Simulation summary

We ran LDA on NbRh2Zn in I4/mmm (+1.8% shear strain between [001] and [110]) and found that its density of states within about 0.2 eV of the Fermi level is 0.379 states/eV per atom and its mean Fermi velocity is 5.528 10⁵ m/s.